Computed values

According to r2SCAN, intermetallic La5Fe3Ga2 [I2_13] has a magnetization M of 0.00 μB/atom.
At the r²SCAN+rVV10 level, the barium zinc manganese telluride BaZnMnTe3 [Cmcm] shows a magnetization M of 0.00 μB/atom.
At the r²SCAN+U+rVV10 level, the cesium cobalt chloride CsCo2Cl7 [P2_1/m] shows a magnetization M of 0.00 μB/atom.
According to r²SCAN+U, the cobalt molybdenum fluoride CoMoF6 [R-3] has a magnetization M of 0.12 μB/atom.
According to r²SCAN+U, the calcium iron molybdenum oxide Ca3Fe2Mo2O12 [P1] has a magnetization M of 0.00 μB/atom.
According to r²SCAN+U, the bismuth titanium tungsten oxide BiTiWO6 [C2] has a magnetization M of 0.11 μB/atom.
According to r2SCAN, Ti5TaAl2 [Pbam] has a magnetization M of 0.00 μB/atom.
At the r²SCAN+U level, Cr2TiO5 [C2/c] shows a magnetization M of 0.00 μB/atom.
At the r²SCAN+U+rVV10 level, the cesium copper cobalt bromide CsCu2CoBr8 [P-1] shows a magnetization M of 0.01 μB/atom.
According to r2SCAN, Ni14AlAs [P4/mmm] has a magnetization M of 0.49 μB/atom.
At the r2SCAN level, intermetallic MnPt9Al2 [P4/mmm] shows a magnetization M of 0.38 μB/atom.
According to r2SCAN, intermetallic CoNi2AuAl4 [R-3m] has a magnetization M of 0.00 μB/atom.
At the r²SCAN+U level, Ba2Cu3O4Cl2 [I4/mmm] shows a magnetization M of 0.09 μB/atom.
According to r²SCAN+U, the magnesium manganese vanadium oxide MgMn2V2O8 [Amm2] has a magnetization M of 0.00 μB/atom.
At the r²SCAN+U level, PbZnNiO4 [Imma] shows a magnetization M of 0.00 μB/atom.
According to r2SCAN, intermetallic Sc3Hf2Co2 [C2/m] has a magnetization M of 0.00 μB/atom.
According to r2SCAN, intermetallic EuPdIn [P-62m] has a magnetization M of 0.00 μB/atom.
According to r2SCAN, the copper beryllium chromium selenide CuBeCr4Se8 [F-43m] has a magnetization M of 0.80 μB/atom.
According to r2SCAN, the magnesium ruthenium oxide MgRuO4 [Pnc2] has a magnetization M of 0.00 μB/atom.
According to r²SCAN+rVV10, the magnesium plutonium chloride MgPuCl6 [C2/m] has a magnetization M of 0.50 μB/atom.
According to r²SCAN+U, Ra2MgNpO6 [Fm-3m] has a magnetization M of 0.00 μB/atom.
At the r2SCAN level, intermetallic FeNiPt [Amm2] shows a magnetization M of 1.44 μB/atom.
At the r2SCAN level, intermetallic Fe2Ni5Ir2 [C2/m] shows a magnetization M of 1.20 μB/atom.
At the r2SCAN level, intermetallic Ce2RuZn4 [P4/nmm] shows a magnetization M of 0.00 μB/atom.
According to r²SCAN+rVV10, Rb4EuBr6 [R-3c] has a magnetization M of 0.64 μB/atom.
At the r2SCAN level, intermetallic Ca3LaNi8 [R3m] shows a magnetization M of 0.06 μB/atom.
According to r²SCAN+rVV10, the cesium lanthanum uranium selenide Cs4LaU3Se8 [R-3m] has a magnetization M of 0.56 μB/atom.
According to r²SCAN+U, the barium yttrium copper fluoride Ba2YCu2F11 [P3_2] has a magnetization M of 0.00 μB/atom.
According to r2SCAN, Cu2O2F [C2/c] has a magnetization M of 0.00 μB/atom.
According to r2SCAN, Gd5C6Cl3 [C2/m] has a magnetization M of 0.01 μB/atom.
According to r²SCAN+rVV10, the silver plutonium bromide Ag2PuBr6 [P2_1/c] has a magnetization M of 0.44 μB/atom.
At the r²SCAN+rVV10 level, Sc3I7Cl [Cm] shows a magnetization M of 0.09 μB/atom.